{"compound": "V10InGa", "space_group": "C2/m", "method": "DFT-PBEsol", "calculated band gap [eV]": 0.0}
{"compound": "Hf2Zr4B3C", "space_group": "C2", "method": "DFT-HSE06", "calculated band gap [eV]": 0.0}
{"compound": "Ra2LaPO6", "space_group": "Fm-3m", "method": "B1WC", "calculated band gap [eV]": 5.9}
{"compound": "Mg2Zn3S4Se", "space_group": "I-4m2", "method": "r2SCAN+D4", "calculated band gap [eV]": 3.0}
{"compound": "SrLaGa2", "space_group": "Amm2", "method": "WC", "calculated band gap [eV]": 0.0}
{"compound": "AlB2", "space_group": "P6/mmm", "method": "HSE03", "calculated band gap [eV]": 0.0}
{"compound": "ordered Ge0.5Si0.5C", "space_group": "P-4m2", "system": "+3% biaxial (001) strain at constant perpendicular cell length", "method": "RS-DDH", "calculated band gap [eV]": 2.5}
{"compound": "GeO2", "space_group": "I-4", "method": "DFT-HSE06", "calculated band gap [eV]": 5.8, "experiment": "GeO2 (rutile, P42/mnm): band gap = 4.68 eV"}
{"compound": "MgTi2Pt2", "space_group": "Immm", "system": "fixed MgSc2Pt2 cell", "method": "DFT-HSE06", "calculated band gap [eV]": 0.0}
{"compound": "Mg2Zn3O5", "space_group": "I-4m2", "system": "-3% biaxial strain in the (001) plane, other dimensions held", "method": "DFT (LDA)", "calculated band gap [eV]": 1.7, "experiment": "Zn0.6Mg0.4O (alloy, wurtzite, P63mc): optical gap = 4.35 eV (film, 298 K, direct-gap plot, excitonic edge, barrier layer, optical transmittance)"}
{"compound": "GaHBr", "space_group": "Immm", "method": "HISS", "calculated band gap [eV]": 3.1}
{"compound": "Ba4Ge3O10", "space_group": "I4/mmm", "system": "[110] axis strained by +1.5%, remaining dimensions unchanged", "method": "LC-ωPBE", "calculated band gap [eV]": 7.4}